| compound | symmetry | system | theory | remark | result | experiment |
|---|---|---|---|---|---|---|
| Na2InGaSe4 | I-4 | at 1.5 GPa | LDA | doubtful: it relaxed to a cell whose proportions differ from the given one's by over 8%; without LO-TO splitting | highest-frequency Γ mode without LO–TO splitting 271 cm-1 | - |
| barium calcium cadmium telluride (BaCa₃CdTe₅) | Cm | - | r2SCAN | - | E_form -1.6 eV/atom | - |
| AuGeBi | P3m1 | - | HSE06 | - | electronic density of states near the Fermi level (within about 0.2 eV) 0.412 states/eV per atom; avg. Fermi velocity vF 11.47 10⁵ m/s; shear modulus (VRH average) 12.60 GPa; Hill-averaged Young's modulus 34.41 GPa; elastic constant C11 57.09 GPa; elastic constant C12 27.45 GPa | - |
| Nb₂O₅ (niobium pentoxide) | C2/m | - | SOGGA11 | doubtful: it relaxed to a cell whose proportions differ from the given one's by over 8% | low-frequency dielectric constant 50 | Nb2O5 (amorphous): static permittivity = 41.4 (ac value) |
| Fe₂CoMn₂Ni intermetallic | P4mm | - | MACE-MPA-0 (machine-learned potential) | without LO-TO splitting | highest-frequency Γ mode without LO–TO splitting 230 cm-1 | - |
| ZrAu3 | P63/mmc | - | AM05 | - | cell volume per atom 18 Å^3/atom | - |
| strontium cobalt gallium germanide (Sr₂Co₂GaGe) | P4mm | on the lattice of Sr2Ir2GaGe | PBEsol+SOC | - | net magnetization 0.1 μ_B/atom | - |
| AlB₂P₂As | Imm2 | at 5 GPa | PBE0 | - | calculated lowest direct band-gap energy E_dir 1.710 eV | - |
| BaCaGe₂O₆ | Fm3̄m | - | HSE06 | - | calculated band gap 1.8 eV | - |
| InGaNAs | Pmc2₁ | - | r2SCAN | - | E_form -0.3 eV/atom | - |
| BaRhNiGa2 | I-4m2 | - | PBEsol | - | calculated band gap 0.0 eV | - |
| Pt3Zn | I4/mmm | - | PBEsol | - | electronic density of states near the Fermi level (within about 0.2 eV) 1.135 states/eV per atom; avg. Fermi velocity vF 2.606 10⁵ m/s; direction-averaged Drude plasma frequency 4.541 eV; intraband plasma frequency ωp (E ∥ ab) 4.663 eV; directionally averaged resistivity–mean free path product 9.419 10⁻¹⁶ Ω m²; product of resistivity and electron mean free path in the ab plane 8.102 10⁻¹⁶ Ω m² | - |